formula	theory	remark	Born effective charge averaged over Al atoms [e]	Born effective charge averaged over N atoms [e]	Born effective charge averaged over O atoms [e]	Born effective charge averaged over Si atoms [e]
non-crystalline Al0.7Si0.3OxNy (N/(N+O) = 0.25)	r2SCAN+rVV10	a learned potential made the glass	2.76	-2.18	-1.88	3.13